VRh₃ (Pm3̄m), biaxially strained by +1.6% in the (001) plane, cell otherwise fixed / MS-PBEl / computed band-gap energy 0.00 eV